{"formula": "LaMg3", "sg": "P63/mmc", "xc": "DFT-r2SCAN", "width of hyperbolic range [eV]": 0.00, "mean interband ε2 from 800 to 2500 nm": 38}
{"formula": "CaPd₂Zn₃", "sg": "P6/mmm, #191", "xc": "DFT-r2SCAN", "width of hyperbolic range [eV]": 0.00, "mean interband ε2 from 800 to 2500 nm": 31}
{"formula": "LaY₂Mg₆", "sg": "P6/mmm, #191", "xc": "DFT-r2SCAN", "width of hyperbolic range [eV]": 0.00, "mean interband ε2 from 800 to 2500 nm": 42}
{"formula": "ScPt₂Ga", "sg": "I4/mmm, #139", "xc": "DFT-r2SCAN", "width of hyperbolic range [eV]": 0.00, "mean interband ε2 from 800 to 2500 nm": 50}